DFT results

Q: What does DFT (r2SCAN) give for As7Ga8Sb (No. 216)?
A: The density is 5.32 g/cm³, the energy above competing phases is 18 meV/atom and the cohesive energy is 3.24 eV/atom.

Task: estimate the DFT (r2SCAN) result for B4TaTi (No. 191).
Answer: density 8.56 g/cm³, energy above competing phases 11 meV/atom, cohesive energy 7.16 eV/atom and states at Fermi level 0.22 per eV per atom

Task: estimate the DFT (r2SCAN) result for BaGe3Pd (No. 107).
Answer: density 7.03 g/cm³, energy above competing phases -37 meV/atom, cohesive energy 4.14 eV/atom and states at Fermi level 0.35 per eV per atom

Task: estimate the r2SCAN+rVV10 result for BaHf4Se8 (R-3m).
Answer: density 6.52 g/cm³, energy above competing phases 18 meV/atom, cohesive energy 5.54 eV/atom and states at Fermi level 0.32 per eV per atom

Task: estimate the r2SCANh result for Sr23ScSn4O32 (Cmmm).
Answer: density 4.95 g/cm³ and energy above competing phases 72 meV/atom

Task: estimate the r2SCAN+rVV10 result for thiospinel CuIr2S4.
Answer: density 8.09 g/cm³, energy above competing phases -15 meV/atom, cohesive energy 5.01 eV/atom and states at Fermi level 0.54 per eV per atom
Experimentally, it has a density of 7.84 g/cm³ (cuproiridisite).

Task: estimate the DFT (r2SCAN) result for scandium tantalate (No. 12).
Answer: density 5.87 g/cm³, energy above competing phases 30 meV/atom and cohesive energy 7.32 eV/atom

Task: estimate the DFT (r2SCAN) result for Pr4Cu3Bi8 (P-4m2).
Answer: density 9.70 g/cm³, energy above competing phases 31 meV/atom and states at Fermi level 0.35 per eV per atom

Q: What does r2SCAN+rVV10 give for Al2SiTe (I-42d)?
A: The density is 3.32 g/cm³, the energy above competing phases is 42 meV/atom and the cohesive energy is 3.88 eV/atom.

Q: What does DFT (r2SCAN) give for IrLiZn2 (No. 225)?
A: The density is 10.26 g/cm³, the energy above competing phases is -43 meV/atom, the cohesive energy is 3.28 eV/atom and the states at Fermi level is 0.26 per eV per atom.

Task: estimate the r2SCAN+U result for low-temperature orthorhombic La2NiO4.
Answer: density 6.96 g/cm³ and energy above competing phases 10 meV/atom
When La2NiO4 (Fmmm) is measured, the density is 7.02 g/cm³ (powder, 298 K, from literature cell parameters, X-ray density).

Task: estimate the DFT (r2SCAN) result for Lu24MgO48Sr11 (No. 44).
Answer: density 8.42 g/cm³, energy above competing phases 52 meV/atom and cohesive energy 6.70 eV/atom

Q: What does r2SCAN+U give for Cu7O28Sr16Ti (No. 1)?
A: The density is 5.34 g/cm³ and the energy above competing phases is 19 meV/atom.

Q: What does DFT (r2SCAN) give for AlFe3Y2 (No. 166)?
A: The density is 5.89 g/cm³, the energy above competing phases is 57 meV/atom, the cohesive energy is 4.43 eV/atom and the states at Fermi level is 0.68 per eV per atom.

Task: estimate the r2SCAN+rVV10 result for NiSc2Si (No. 38).
Answer: density 4.24 g/cm³, energy above competing phases 62 meV/atom, cohesive energy 5.23 eV/atom and states at Fermi level 0.51 per eV per atom

Q: What does DFT (r2SCAN) give for Bi15LuNb16O64 (No. 1)?
A: The density is 7.38 g/cm³, the energy above competing phases is 14 meV/atom and the cohesive energy is 5.73 eV/atom.

Task: estimate the DFT (r2SCAN) result for RhSbZr (No. 216).
Answer: density 8.41 g/cm³, energy above competing phases -315 meV/atom and cohesive energy 5.70 eV/atom

Task: estimate the DFT (r2SCAN) result for AgHg2InS4 (No. 8).
Answer: density 6.15 g/cm³, energy above competing phases 36 meV/atom and cohesive energy 2.62 eV/atom

Task: estimate the r2SCAN+U result for wurtzite MnO (P63mc).
Answer: density 4.43 g/cm³ and energy above competing phases -57 meV/atom
Measurements on MnO (manganosite, Fm-3m) find a density of 5.44 g/cm³.

Task: estimate the DFT (r2SCAN) result for CaLaNi (Cmcm).
Answer: density 4.46 g/cm³, energy above competing phases 1 meV/atom, cohesive energy 3.73 eV/atom and states at Fermi level 0.85 per eV per atom

Task: estimate the DFT (r2SCAN) result for pyrochlore bismuth iridate.
Answer: density 11.00 g/cm³, energy above competing phases -11 meV/atom, cohesive energy 4.60 eV/atom and states at Fermi level 0.37 per eV per atom

Task: estimate the DFT (r2SCAN) result for LaLuO3 (Pnma).
Answer: density 8.21 g/cm³, energy above competing phases -12 meV/atom and cohesive energy 7.14 eV/atom

Task: estimate the DFT (r2SCAN) result for BaLu24O48Sr11 (No. 44).
Answer: density 8.47 g/cm³, energy above competing phases 36 meV/atom and cohesive energy 6.71 eV/atom

Q: What does DFT (r2SCAN) give for Ag2BaRbTe4 (No. 63) (no spin)?
A: The density is 6.12 g/cm³, the cohesive energy is 3.06 eV/atom and the states at Fermi level is 0.247 per eV per atom.